Simulation summary

At the SOGGA level, ordered BeS₀.₅Se₀.₅ [P4̄m2] (at 1.5 GPa) shows a lowest zone-center optical phonon frequency (negative if imaginary) of 175.9 cm-1.